First-principles data

compound  system  method  μ [D]  lowest harmonic vibrational wavenumber [1/cm]  average yttrium–oxygen bond length [Å]  average yttrium–nitrogen bond length [Å]
gaseous Y(thd)3(bipy)  of the crystal in space group P-1, Z = 2 (primitive cell), hypothetical packing adopted from the Dy analogue  rev-vdW-DF2  6.31  14  2.304  2.571